First-principles data

When Ta2Zr (Fd-3m) is calculated with DFT (r2SCAN), the nearest neighbours (Ta–Ta) is 2.78 Å and the nearest neighbours (Zr–Ta) is 3.26 Å.
We ran DFT (r2SCAN) on Be3P3Y (R-3) and found that its nearest neighbours (Be–P) is 2.21 Å and its nearest neighbours (Y–P) is 2.79 Å.
We ran DFT (r2SCAN) on Cu3ScSi2 (Immm) and found that its nearest neighbours (Cu–Si) is 2.30 Å and its nearest neighbours (Sc–Cu) is 2.69 Å.
When PbCuF6 (P-1) is calculated with r²SCAN+U, the nearest neighbours (Cu–F) is 1.93 Å and the nearest neighbours (Pb–F) is 2.03 Å.
We ran r²SCAN+rVV10 on C24H20FeN10O2 (P-1) and found that its nearest neighbours (O–H) is 0.99 Å, its nearest neighbours (C–H) is 1.08 Å, its nearest neighbours (C–N) is 1.17 Å, its nearest neighbours (C–C) is 1.38 Å and its nearest neighbours (Fe–O) is 2.06 Å.
When Au3FePd4 (P4/mmm) is calculated with DFT (r2SCAN), the nearest neighbours (Fe–Pd) is 2.59 Å and the nearest neighbours (Pd–Au) is 2.82 Å.
When AgCsHfSe3 (P21/m) is calculated with r²SCAN+rVV10, the nearest neighbours (Ag–Se) is 2.61 Å, the nearest neighbours (Hf–Se) is 2.62 Å and the nearest neighbours (Cs–Se) is 3.54 Å.
When CoHf4Zn3 (P4/mmm) is calculated with DFT (r2SCAN), the nearest neighbours (Hf–Co) is 2.77 Å and the nearest neighbours (Hf–Zn) is 2.84 Å.
When C26H10F2N4Se2 (P-1) is calculated with r²SCAN+rVV10, the nearest neighbours (C–H) is 1.08 Å, the nearest neighbours (C–N) is 1.16 Å, the nearest neighbours (C–F) is 1.33 Å, the nearest neighbours (C–C) is 1.35 Å and the nearest neighbours (C–Se) is 1.88 Å.
When SrSc(PO4)2 (C2/m) is calculated with DFT (r2SCAN), the nearest neighbours (P–O) is 1.52 Å, the nearest neighbours (Sc–O) is 2.07 Å and the nearest neighbours (Sr–O) is 2.63 Å.
When Fe4NbZn (F-43m) is calculated with DFT (r2SCAN), the nearest neighbours (Fe–Fe) is 2.38 Å, the nearest neighbours (Fe–Zn) is 2.80 Å and the nearest neighbours (Nb–Fe) is 2.80 Å.
When CsGdSeTe2Zn (Cmcm) is calculated with r²SCAN+rVV10, the nearest neighbours (Zn–Se) is 2.60 Å, the nearest neighbours (Zn–Te) is 2.62 Å, the nearest neighbours (Gd–Se) is 2.92 Å and the nearest neighbours (Cs–Se) is 3.71 Å.
We ran DFT (r2SCAN) on Ag2MnPd9 (P4/mmm) and found that its nearest neighbours (Mn–Pd) is 2.74 Å, its nearest neighbours (Pd–Pd) is 2.74 Å and its nearest neighbours (Pd–Ag) is 2.78 Å.
We ran DFT (r2SCAN) on AgBIr (Fdd2) and found that its nearest neighbours (Ir–B) is 2.13 Å and its nearest neighbours (Ag–B) is 2.40 Å.
We ran DFT (r2SCAN) on Fe3Ti (Fm-3m) and found that its nearest neighbours (Fe–Fe) is 2.53 Å and its nearest neighbours (Ti–Fe) is 2.53 Å.
When AlLa3Mg (Cmcm) is calculated with DFT (r2SCAN), the nearest neighbours (La–Al) is 3.34 Å and the nearest neighbours (La–Mg) is 3.35 Å.
When Co2Ir (Immm) is calculated with DFT (r2SCAN), the nearest neighbours (Co–Co) is 2.57 Å and the nearest neighbours (Co–Ir) is 2.58 Å.
When C6H6CuIN2O (P21/c) is calculated with r²SCAN+rVV10, the nearest neighbours (O–H) is 1.00 Å, the nearest neighbours (C–H) is 1.08 Å, the nearest neighbours (C–N) is 1.28 Å, the nearest neighbours (C–C) is 1.38 Å, the nearest neighbours (Cu–N) is 2.02 Å and the nearest neighbours (Cu–I) is 2.59 Å.
When As2CaGa2 (P63/mmc) is calculated with DFT (r2SCAN), the nearest neighbours (Ga–Ga) is 2.45 Å, the nearest neighbours (Ga–As) is 2.52 Å and the nearest neighbours (Ca–As) is 3.00 Å.
When AuPt2Sr2 (Immm) is calculated with DFT (r2SCAN), the nearest neighbours (Pt–Pt) is 2.68 Å, the nearest neighbours (Pt–Au) is 2.78 Å and the nearest neighbours (Sr–Pt) is 3.10 Å.
When CrFeLi2O4 (P-1) is calculated with r²SCAN+U, the nearest neighbours (Cr–O) is 1.99 Å, the nearest neighbours (Fe–O) is 2.02 Å and the nearest neighbours (Li–O) is 2.10 Å.
We ran r²SCAN+rVV10 on Pb2Se3Tl2 (C2/m) and found that its nearest neighbours (Pb–Se) is 2.79 Å and its nearest neighbours (Tl–Se) is 3.01 Å.
When Mg6Ni2Sn (Immm) is calculated with DFT (r2SCAN), the nearest neighbours (Ni–Ni) is 2.29 Å, the nearest neighbours (Mg–Ni) is 2.55 Å, the nearest neighbours (Ni–Sn) is 2.74 Å and the nearest neighbours (Mg–Sn) is 2.92 Å.
We ran DFT (r2SCAN) on RuSc3 (Pnma) and found that its nearest neighbours (Sc–Ru) is 2.53 Å.